DFT results

Sr2SiO3(CO3) (No. 4) by r2SCAN -> formation energy -2.80 eV atom⁻¹
Li2LaTe2 (No. 139) by PBE -> formation energy -1.17 eV atom⁻¹
AcAu2 (No. 191) by PBE -> formation energy -0.85 eV atom⁻¹
Ba4P2O (I4/mmm) by r2SCAN+rVV10 -> formation energy -1.71 eV atom⁻¹
AgPbTeF (P4/nmm) by r2SCAN+rVV10 -> formation energy -1.11 eV atom⁻¹
perovskite SrTaO2N (I4/mcm) by HSE06 -> formation energy -2.44 eV atom⁻¹
Cs2Ni2PdS4 (No. 69) by r2SCAN+rVV10 -> formation energy -0.90 eV atom⁻¹
ZnCo4S5 (No. 160) by r2SCAN+rVV10 -> formation energy -0.56 eV atom⁻¹
SmAu4Tl2 (No. 139) by r2SCAN -> formation energy -0.25 eV atom⁻¹
TmMn4Ge (Cmcm) by r2SCAN -> formation energy -0.32 eV atom⁻¹
CrNiP (No. 189) by r2SCAN -> formation energy -0.59 eV atom⁻¹
Y2TiWO8 (No. 82) by r2SCANh -> formation energy -3.33 eV atom⁻¹
ScTiAs (No. 139) by PBE -> formation energy -0.99 eV atom⁻¹
Na7Sb6S13 (No. 148) by r2SCAN+rVV10 -> formation energy -0.81 eV atom⁻¹
Mn2As2O7 (P-31m) by r2SCAN+U -> formation energy -1.70 eV atom⁻¹
RbNaCdO2 (No. 62) by r2SCAN -> formation energy -1.30 eV atom⁻¹